formula & case & method & remark & mean bond distance of the stretching bonds [Å] & longitudinal Cartesian force constant between the bonded atoms [eV/Å²] \\
\hline
α-cristobalite SiO2(101) with 4.9 single silanols per nm² & band of the S-H stretch of SH bonded to Hf (one mode per cell) at the reacting site after the step O-HfBr3* + H2S → O-HfBr2(SH)* + HBr (earlier: HfBr4 binds at O-H and loses Br as HBr), 1.6 nm² cell & r²SCAN+rVV10 & the product may have lower forms & 1.343 & 25.0 \\